Compound & Symmetry & Method & Remark & Atomic volume [Å³ per atom] \\
\hline
Ag2Sb & C2/c & SevenNet-l3i5 (machine-learned potential) & doubtful: it relaxed to a cell whose proportions differ from the given one's by over 8% & 21.1 \\
Cd1 O4 Sn3 & Pmm2 & r2SCAN+rVV10 & - & 16.7 \\
HgAsAlSeTe3 & P1 & rev-vdW-DF2 & - & 31.9 \\
ordered NaBr$_{0.75}$I$_{0.25}$ & Pm-3m & DFT-PBEsol & - & 27.9 \\
Zn1 Zr5 & P-62m & DFT-r2SCAN & - & 21.8 \\
H1 K1 O2 Se1 & P2$_{1}$/m & DFT-HSE06 & - & 18.3 \\
ordered HgSe$_{0.5}$Te$_{0.5}$ & Pmn2$_{1}$ & PET-OMAD-S (machine-learned potential) & - & 31.6 \\
ScGaAl2N4 & P2/m & PET-OMAD-S (machine-learned potential) & - & 9.3 \\
Al2 As1 Ga2 P3 & Pmm2 & DFT-PBEsol & - & 20.9 \\
C6 La1 Rh3 Y2 & C2 & SevenNet-l3i5 (machine-learned potential) & - & 14.1 \\
S6 Se1 Sn4 Te1 & Cm & optPBE-vdW & - & 26.5 \\
Al2 Ga3 La1 & P-3m1 & WC & - & 19.8 \\